First-principles data

In2AlGaSe6 (P1), at 6 GPa; PBEsol (remark: without LO-TO splitting); highest-frequency Γ mode without LO–TO splitting 421 cm⁻¹
Ba2LaNbO6 (I4/m), -0.8% uniaxial strain along [100]; HSE06 (remark: without LO-TO splitting); highest-frequency Γ mode without LO–TO splitting 785 cm⁻¹
Zn4MgSe2Te3 (R3m); PET-MAD-S 1.6+D3(BJ) (machine-learned potential) (remark: without LO-TO splitting); highest-frequency Γ mode without LO–TO splitting 302 cm⁻¹
MoYN3 (Ama2), (010) biaxial strain, ε∥ = +1.5%, ε⊥ = 0; PBEsol (remark: without LO-TO splitting); highest-frequency Γ mode without LO–TO splitting 903 cm⁻¹
MnCr2Ti (F-43m); PBEsol (remark: without LO-TO splitting); highest-frequency Γ mode without LO–TO splitting 327 cm⁻¹
BaSr2Ca3 (P4/mmm); PBEsol (remark: without LO-TO splitting); highest-frequency Γ mode without LO–TO splitting 139 cm⁻¹
C54 TiSi2 (Fddd), under biaxial strain of -1.2% in the (001) plane; HSE06 (remark: without LO-TO splitting); highest-frequency Γ mode without LO–TO splitting 449 cm⁻¹
Al3InSb4 (P3m1), under biaxial strain of +2% in the (11-20) plane; r2SCAN (remark: without LO-TO splitting); highest-frequency Γ mode without LO–TO splitting 312 cm⁻¹
In2MoSbO8 (Cmmm); r2SCAN (remark: not the ground state; without LO-TO splitting); highest-frequency Γ mode without LO–TO splitting 785 cm⁻¹
Ti2HfScN4 (P2/m); SevenNet-l3i5 (machine-learned potential) (remark: without LO-TO splitting); highest-frequency Γ mode without LO–TO splitting 567 cm⁻¹
CdI2-type HfSe2, at a pressure of 1 GPa; rev-vdW-DF2 (remark: without LO-TO splitting); highest-frequency Γ mode without LO–TO splitting 218 cm⁻¹
Cd4MgO5 (I-4), uniaxial strain ε = -1.5% along [001]; r2SCAN (remark: without LO-TO splitting); highest-frequency Γ mode without LO–TO splitting 517 cm⁻¹
MoWS4 (P-6m2), uniaxial strain ε = -3% along [11-20]; BEEF-vdW (remark: without LO-TO splitting); highest-frequency Γ mode without LO–TO splitting 460 cm⁻¹
Mn2B (I4/mcm), under biaxial strain of +2% in the (100) plane; MACE-MPA-0 (machine-learned potential) (remark: without LO-TO splitting); highest-frequency Γ mode without LO–TO splitting 458 cm⁻¹
Al2In3P2Sb3 (R3m), +3% [1-100] uniaxial strain, lateral dimensions fixed; r2SCAN (remark: without LO-TO splitting); highest-frequency Γ mode without LO–TO splitting 410 cm⁻¹
HgCd3S2Te2 (P3m1), uniaxial strain ε = +1% along [0001]; Stillinger-Weber (force field) (remark: without LO-TO splitting); highest-frequency Γ mode without LO–TO splitting 348 cm⁻¹
TiZnBaSe4 (P4/nbm); r2SCAN (remark: without LO-TO splitting); highest-frequency Γ mode without LO–TO splitting 352 cm⁻¹
Cd5S2Se3 (R3m), under biaxial strain of +0.5% in the (0001) plane; HSE06 (remark: without LO-TO splitting); highest-frequency Γ mode without LO–TO splitting 288 cm⁻¹
Ru2WNbTa2 (Cmmm), at a pressure of 20 GPa; r2SCAN (remark: without LO-TO splitting); highest-frequency Γ mode without LO–TO splitting 272 cm⁻¹
AgIn2Sn (P4mm); HSE06 (remark: without LO-TO splitting); highest-frequency Γ mode without LO–TO splitting 111 cm⁻¹
PbLu2Br2 (R-3m), in the Lu2PbCl2 lattice; r²SCAN+D3(BJ) (remark: without LO-TO splitting); highest-frequency Γ mode without LO–TO splitting 170 cm⁻¹
Nb2Ba2O7 (C2/m), at a pressure of 12 GPa; r2SCAN (remark: without LO-TO splitting); highest-frequency Γ mode without LO–TO splitting 859 cm⁻¹
Al2GaP2Sb (Imm2); PBEsol (remark: without LO-TO splitting); highest-frequency Γ mode without LO–TO splitting 414 cm⁻¹
NiYAs (P6_3mc), in the YPdAs lattice; MACE-MPA-0 (machine-learned potential) (remark: doubtful; without LO-TO splitting); highest-frequency Γ mode without LO–TO splitting 169 cm⁻¹
Ag2HgSnS2Se2 (Fmm2), -1.2% biaxial strain in the (001) plane; PET-OMAD-S (machine-learned potential) (remark: without LO-TO splitting); highest-frequency Γ mode without LO–TO splitting 308 cm⁻¹
AlGa3InAs2Sb3 (Cm), at a pressure of 1.5 GPa; r2SCAN (remark: without LO-TO splitting); highest-frequency Γ mode without LO–TO splitting 336 cm⁻¹
Sc2SiGe (Amm2), +2.25% shear strain between [010] and [001]; r2SCAN (remark: without LO-TO splitting); highest-frequency Γ mode without LO–TO splitting 333 cm⁻¹
Hf3ScP4 (P3m1); SevenNet-l3i5 (machine-learned potential) (remark: without LO-TO splitting); highest-frequency Γ mode without LO–TO splitting 354 cm⁻¹
Li4Se3S (P3m1); PBEsol (remark: without LO-TO splitting); highest-frequency Γ mode without LO–TO splitting 344 cm⁻¹
AgPdRhTi (Pmmm), in the ZrRhPdAg lattice; PET-MAD-S 1.6 (machine-learned potential) (remark: without LO-TO splitting); highest-frequency Γ mode without LO–TO splitting 196 cm⁻¹
RuPdO2 (R-3m); PBEsol (remark: without LO-TO splitting); highest-frequency Γ mode without LO–TO splitting 642 cm⁻¹
GaIn3 (Pm-3m); LDA (remark: without LO-TO splitting); highest-frequency Γ mode without LO–TO splitting 127 cm⁻¹